Compound, Symmetry, Case, Theory, Result
calcium tin telluride CaSnTe2, "P4/mmm, No. 123", -, HISS, calculated minimum direct band gap 0.587 eV; direction-averaged hole mass mh (harmonic mean) 0.051 m_e
lanthanum copper tin selenide La3CuSnSe7, "P6_3, No. 173", "-4.5% uniaxial strain along [11-20], other dimensions held", LDA, calculated band gap 1.11 eV
intermetallic RhAg2CuAl4, "P3m1, No. 156", -, MS2, electronic DOS in a window of about ±0.2 eV centered on the Fermi energy 0.244 states/eV per atom
Mg2In2O5, R3m, -1.5% uniaxial strain along [0001], r2SCAN, V/N 12.8 Å3/atom
Ni2As2O7, C2/m, at 15 GPa, HSE06, lattice parameter along the a axis 6.193 Å; unit-cell edge length b 8.178 Å; c lattice constant 4.660 Å; density 5.423 g/cm³; average distance from each atom to its closest neighbor 1.721 Å; ⟨d⟩ from the Ni site to its 6 NNs 2.022 Å
intermetallic Au4AgSn3, "Pmm2, No. 25", -, r2SCAN, longest Ag–X distance (X = first-shell neighbor) 2.836 Å
Mo3S3Se2Te, "P3m1, No. 156", -0.8% uniaxial strain along [1-100], LDA, V/N 18.9 Å3/atom
barium gold gallium germanide BaAu2GaGe, "I-4m2, No. 119", -, PBEsol, compression modulus 74 GPa
LuF3, P-3m1, -, r2SCAN, total-energy difference E − E_Pm-3m -14.04 meV/atom
AsB4Sb3, "R3m, No. 160", -, HSEsol+SOC, calculated band gap 1.11 eV
intermetallic Mo3Ir2Cu3, "Amm2, No. 38", -, LDA, electronic DOS in a window of about ±0.2 eV centered on the Fermi energy 1.006 states/eV per atom
yttrium hafnium arsenide YHfAs, "P4/nmm, No. 129", -, PET-MAD-S 1.6 (machine-learned potential), Voigt–Reuss–Hill shear modulus 52.01 GPa; isotropic Young's modulus in the Voigt–Reuss–Hill (VRH) scheme 129.2 GPa; elastic constant C11 128.1 GPa; elastic constant C12 79.44 GPa; elastic constant C13 43.11 GPa; elastic constant C33 163.8 GPa